DFT results

Within r2SCAN+rVV10, a cubic LuPd(111)/monoclinic As2Te3(100) stack is found to have a minimum interfacial distance of 2.52 angstrom and an interfacial dipole of -1.48 eV.
cubic SrTiO3(100)/cubic Cu3NbS4(100) was studied in r2SCAN+rVV10 with HSE06 band edges, where its barrier height for holes going from SrTiO3 to Cu3NbS4 equals 0.04 eV and its barrier height for electrons going from Cu3NbS4 to SrTiO3 equals 0.79 eV.
I-42d CuPN2(101) on P42/mnm FeF2(001) was studied in r2SCAN+rVV10 with HSE06 band edges, where its barrier height for holes going from CuPN2 to FeF2 equals 0.00 eV and its barrier height for electrons going from FeF2 to CuPN2 equals -0.43 eV.
P63/mmc Cr2AlC(10-10) on F-43m ZnSe(110) was studied in r2SCAN+rVV10, where its minimum interfacial distance equals 2.11 angstrom and its interfacial dipole equals 0.09 eV.
Within r2SCAN+rVV10 with HSE06 band edges, zinc-blende AlSb(111)B/hexagonal MoSe2(0001) is found to have a barrier height for holes going from AlSb to MoSe2 of 0.91 eV and a barrier height for electrons going from MoSe2 to AlSb of 1.06 eV.
Within r2SCAN+rVV10 with HSE06 band edges, cubic Co2MnSi(111) on a trigonal TiS2(0001) substrate (remark: this method failed a lab check: a barrier's change between two metals on one substrate) is found to have an electron barrier height of 0.23 eV and a hole barrier height of 0.38 eV.
Within r2SCAN+rVV10 with HSE06 band edges, trigonal GeO2(10-11)/orthorhombic Si2CN4(100) is found to have a barrier height for holes going from GeO2 to Si2CN4 of -2.01 eV and a barrier height for electrons going from Si2CN4 to GeO2 of -2.35 eV.
tetragonal TiAl3(101) on an InSe(0001) [P-6m2] substrate was studied in r2SCAN+rVV10 with HSE06 band edges (remark: this method failed a lab check: a barrier's change between two metals on one substrate), where its electron barrier height equals 0.58 eV and its hole barrier height equals 0.53 eV.
cubic Co2MnGa(111) on a trigonal SnSe2(0001) substrate was studied in r2SCAN+rVV10 with HSE06 band edges (remark: this method failed a lab check: a barrier's change between two metals on one substrate), where its electron barrier height equals 0.22 eV and its hole barrier height equals 1.05 eV.
Within r2SCAN+rVV10, R-3m KErTe2(11-20) on Cc Cu2SnS3(010) is found to have a work per unit area to separate the interface into two free surfaces of 0.66 J m-2, a minimum interfacial distance of 2.70 angstrom and an interfacial dipole of -1.06 eV.
Within r2SCAN meta-GGA, a Sn contact to SiGe(001) is found to have an energy per unit interface area of 0.45 J m-2.
Within r2SCAN+rVV10, an orthorhombic KO(110)/cubic ZnS(110) stack is found to have a work per unit area to separate the interface into two free surfaces of 0.54 J m-2, a minimum interfacial distance of 1.96 angstrom and an interfacial dipole of -1.96 eV.